{"formula": "SrCaSe4 (strontium calcium selenide)", "sg": "P2/c", "xc": "hybrid DFT (HSE06)", "calculated Eg [eV]": 1.88}
{"formula": "Rh-Pd-Ag compound RhPdAg4", "sg": "Pmmm", "xc": "hybrid DFT (HSE06)", "longitudinal wave speed cL in a polycrystal [km/s]": 3.941, "S-wave velocity of the polycrystalline material [km/s]": 1.905, "θD from elastic constants [K]": 250.4}
{"formula": "Be3Zn2SeTe4", "sg": "R3m", "case": "-2.25% uniaxial strain along [11-20], other dimensions held", "xc": "DFT (r2SCAN)", "lowest optical-branch frequency at the BZ center (negative for an imaginary mode) [1/cm]": 38.46}
{"formula": "Al2NP", "sg": "R3m", "xc": "DFT (r2SCAN)", "mean atomic volume [Å³ per atom]": 15.0}